DFT results

With r2SCAN+rVV10, we obtain for tetragonal CoNZn3 in #123 a density of states N(E) averaged over approximately E_F ± 0.4 eV of 0.329 states/eV per atom, a spin polarization near the Fermi level of -21.92 % and a largest on-site spin moment of 0.876 Bohr magnetons.
Calculations on orthorhombic Cu3O5Sr2 in #65 with SOGGA yield a density of states N(E) averaged over approximately E_F ± 0.4 eV of 0.274 states/eV per atom.
With revTPSS, we obtain for BaCaMg6La4 in I4/mmm a density of states N(E) averaged over approximately E_F ± 0.4 eV of 1.003 states/eV per atom.
With hybrid DFT (HSE06), we obtain for cubic CdIn4Mg4Zn3 in #215 a density of states N(E) averaged over approximately E_F ± 0.4 eV of 0.320 states/eV per atom, a maximum phonon frequency at Γ (simulation cell) of 210.2 cm-1 and an enthalpy of mixing ΔH_mix from the F-43m end members MgZnIn and MgCdIn of 0.692 meV/atom.
With DFT-PBEsol, we obtain for monoclinic CaF5Zn in #15 (lattice fixed to that of SrZnF5) a density of states N(E) averaged over approximately E_F ± 0.4 eV of 1.145 states/eV per atom.
Calculations on CoRhO4 in P2/m with r2SCAN+D3(BJ) yield a density of states N(E) averaged over approximately E_F ± 0.4 eV of 0.651 states/eV per atom, a spin polarization near the Fermi level of -45.85 %, a maximum phonon frequency at Γ (simulation cell) of 595.0 cm-1 and a largest on-site spin moment of 0.565 Bohr magnetons.
With r2SCAN+rVV10, we obtain for AgAu3Sn in Cm a density of states N(E) averaged over approximately E_F ± 0.4 eV of 0.291 states/eV per atom.
With HLE17, we obtain for NaAg2PoF in P4/mmm a density of states N(E) averaged over approximately E_F ± 0.4 eV of 0.056 states/eV per atom.
With DFT (r2SCAN), we obtain for orthorhombic Cd2Mn3Ti6Tl in #65 a density of states N(E) averaged over approximately E_F ± 0.4 eV of 0.646 states/eV per atom.
With hybrid DFT (HSE06), we obtain for AlB2-type B2V in #191 a density of states N(E) averaged over approximately E_F ± 0.4 eV of 0.294 states/eV per atom.
Calculations on FeCoTe2 in P-3m1 with DFT-PBEsol yield a density of states N(E) averaged over approximately E_F ± 0.4 eV of 1.018 states/eV per atom, a maximum phonon frequency at Γ (simulation cell) of 241.9 cm-1 and an enthalpy of mixing ΔH_mix from the P63/mmc end members CoTe and FeTe of 19.77 meV/atom.
Calculations on Hf3Ag2AuZn6 in Immm with hybrid DFT (HSE06) yield a density of states N(E) averaged over approximately E_F ± 0.4 eV of 0.341 states/eV per atom, a G_Hill of 37.70 GPa, a Young's modulus E in the Hill approximation of 101.8 GPa, a maximum phonon frequency at Γ (simulation cell) of 200.6 cm-1, an enthalpy of mixing ΔH_mix from the Fm-3m end members HfAgZn2 and HfAuZn2 of -0.810 meV/atom and a Poisson's ratio (Voigt–Reuss–Hill average) of 0.350.
Calculations on orthorhombic Ag3Cu3La4Pt2 in #42 with DFT-PBEsol yield a density of states N(E) averaged over approximately E_F ± 0.4 eV of 0.650 states/eV per atom and a maximum phonon frequency at Γ (simulation cell) of 205.7 cm-1.
With r2SCAN+SOC, we obtain for monoclinic AlCa3Ga2La3Si3 in #5 a density of states N(E) averaged over approximately E_F ± 0.4 eV of 0.476 states/eV per atom.
Calculations on tetragonal CoNiS2 in #115 (+1.5% strain along the [100] axis, no transverse cell relaxation) with mBEEF yield a density of states N(E) averaged over approximately E_F ± 0.4 eV of 0.690 states/eV per atom, a spin polarization near the Fermi level of 7.76 % and a largest on-site spin moment of 1.972 Bohr magnetons.
With DFT-PBEsol, we obtain for Al4CuIr in I422 a density of states N(E) averaged over approximately E_F ± 0.4 eV of 0.398 states/eV per atom and a maximum phonon frequency at Γ (simulation cell) of 348.7 cm-1.
Calculations on tetragonal Ba2Ca8CdZn in #139 with r2SCAN+SOC yield a density of states N(E) averaged over approximately E_F ± 0.4 eV of 1.071 states/eV per atom.
Calculations on orthorhombic GeSe2SiTh2 in #71 with optB86b-vdW yield a density of states N(E) averaged over approximately E_F ± 0.4 eV of 0.229 states/eV per atom.
Calculations on Pd3Pt3Ag2 in P2/m with LDA (VWN) yield a density of states N(E) averaged over approximately E_F ± 0.4 eV of 1.213 states/eV per atom.
Calculations on fluorite-type Al2Pt with DFT (r2SCAN) yield a density of states N(E) averaged over approximately E_F ± 0.4 eV of 0.384 states/eV per atom.
Calculations on hexagonal S8V3W in #187 with DFT (r2SCAN) yield a density of states N(E) averaged over approximately E_F ± 0.4 eV of 0.206 states/eV per atom, a spin polarization near the Fermi level of -53.42 % and a largest on-site spin moment of 0.945 Bohr magnetons.
Calculations on orthorhombic Ag3AuLa in #44 with hybrid DFT (HSE06) yield a density of states N(E) averaged over approximately E_F ± 0.4 eV of 0.375 states/eV per atom and a maximum phonon frequency at Γ (simulation cell) of 183.9 cm-1.
With HSE03+SOC, we obtain for monoclinic Al3Ca3CoCu2Sr3 in #8 a density of states N(E) averaged over approximately E_F ± 0.4 eV of 0.766 states/eV per atom.
With AM05, we obtain for tetragonal Cu6TaVZn4 in #139 a density of states N(E) averaged over approximately E_F ± 0.4 eV of 0.489 states/eV per atom.
With hybrid DFT (HSE06), we obtain for Co2WSi2 in Fmmm a density of states N(E) averaged over approximately E_F ± 0.4 eV of 0.413 states/eV per atom.
With AM05, we obtain for MoWPt8 in P4/m a density of states N(E) averaged over approximately E_F ± 0.4 eV of 0.875 states/eV per atom.
Calculations on tetragonal AgCaF4 in #140 with DFT-PBEsol yield a density of states N(E) averaged over approximately E_F ± 0.4 eV of 0.437 states/eV per atom, a G_Hill of 29.29 GPa, a Young's modulus E in the Hill approximation of 78.02 GPa, an elastic tensor component C11 of 110.7 GPa, an elastic tensor component C12 of 54.67 GPa and an elastic tensor component C13 of 57.37 GPa.
With rVV10, we obtain for Hf2SiPTe2 in P-4m2 a density of states N(E) averaged over approximately E_F ± 0.4 eV of 0.241 states/eV per atom and a maximum phonon frequency at Γ (simulation cell) of 355.3 cm-1.
Calculations on tetragonal B2Ir2LuN in #139 with hybrid DFT (HSE06) yield a density of states N(E) averaged over approximately E_F ± 0.4 eV of 0.115 states/eV per atom and a maximum phonon frequency at Γ (simulation cell) of 1219 cm-1.
With rVV10+SOC, we obtain for tetragonal AlAu2Pt in #140 a density of states N(E) averaged over approximately E_F ± 0.4 eV of 0.392 states/eV per atom.
With BEEF-vdW, we obtain for trigonal Pb4Se5TeZn2 in #164 a density of states N(E) averaged over approximately E_F ± 0.4 eV of 0.083 states/eV per atom.
Calculations on cubic Al3GaTe4 in #221 with DFT (r2SCAN) yield a density of states N(E) averaged over approximately E_F ± 0.4 eV of 0.340 states/eV per atom and a maximum phonon frequency at Γ (simulation cell) of 150.3 cm-1.